Calculated properties

non-crystalline HfO<sub>2</sub> with 6.7 surface OH groups per square nanometer, reaction O-H* + Hf(OtBu)4 → O-Hf(OtBu)3* + tBuOH (Hf(OtBu)4 = tetrakis(tert-butoxo)hafnium) at a full inhibitor layer of acetylacetone (enol) (bound by Hacac + OH* → C5H7O2* + H2O; 3.3 per nm²), 1.19 nm² cell, gas at 10 Pa
functional: transition-state theory on HSE06-D3(BJ)//r2SCAN+rVV10
remark: not checked against measurements; crowded by its periodic images; from a constrained structure, not a true saddle; one patch of a glass that a learned potential made; the final products' energy is unknown; with estimated vibrations
log10 of the net rate per site in s⁻¹, ignoring competing reactions (150 °C): -46.6
log10 of the net rate per site in s⁻¹, ignoring competing reactions (250 °C): -39.3
log10 of the net rate per site in s⁻¹, ignoring competing reactions (350 °C): -34.3

one-monolayer-thick SnS nanosheet adopting the SnS structure type, at +2% biaxial strain, in a form with no polar shift, on the polar form's lattice
functional: DFT (PBEsol)
remark: not checked against measurements
energy relative to the polar form: 15.79 meV per 4-atom cell

3C-SiC in F-43m, Zn on C's site, charge +1, 3 unpaired electrons, no free-carrier scattering
functional: PBEsol (partly with r2SCAN force constants) + T-matrix and Boltzmann transport
remark: the same calculation in r2SCAN missed its lab check on dopants that give free carriers; the defect's scattering is probably a little low; leaves out scattering by the defect's spin or reorientation; may not be converged in the phonon mesh; from a small supercell, whose images affect the defect strongly
threshold defect concentration (lowering the lattice thermal conductivity at 300 K by 10%): 2.3e+18 cm⁻³
threshold defect concentration (lowering the lattice thermal conductivity at 300 K by 50%): 5.2e+19 cm⁻³

hydrogenated amorphous silicon carbide (SiC:H) with 42% H (modelled as Si40C44H60), reaction Si-C + H2 → Si-H + H-C of one molecule with one Si-C bond, at one 1.88 Å bond picked as typical, with the attacked Si bonded to 4 C, and the leaving C to 2 H and 2 Si at angles of 107°, 108° and 111° to the bond, with the molecule beside it, before it reacts
functional: r2SCAN+rVV10
remark: the glass is a bond-switching model
Bader charge of the attacked Si: 2.72 e
Bader charge of the leaving C: -1.44 e
Bader charge of the molecule's attacking H: 0.00 e
Bader charge of the transferred H: -0.01 e

one Hf atom on free-standing monolayer 1H-WSe2 with one W vacancy
functional: RPBE on r2SCAN+rVV10 geometries
remark: the same calculation in r2SCAN+rVV10 missed its lab check
binding energy (at its deepest site, against the free atom, positive if bound): 11.53 eV
energy relative to an adatom on the pristine sheet (at its deepest site): -10.55 eV

the gas-phase dissociation PO2Cl → POCl + O
functional: ωB97M-V//ωB97X-D3(BJ)
remark: not checked against measurements
bond dissociation energy at 0 K: 4.78 eV

Mg<sub>2</sub>Ir<sub>5</sub>GeB<sub>2</sub> in P4/mbm, No. 127, r2SCAN structure
functional: DFT (r2SCAN)
mean Fermi velocity: 8.23 ×10⁵ m/s

Ni(CH2CHCH2)2 adsorbed on Si-terminated NiSi2(111)
functional: rev-vdW-DF2
shortest bond from adsorbate Ni to surface Si: 2.32 Å
shortest bond from adsorbate Ni to surface Ni: 2.54 Å
shortest bond from adsorbate C to surface Si: 1.92 Å
longest Ni-C bond length within the adsorbate: 2.23 Å
longest C-C bond length within the adsorbate: 1.50 Å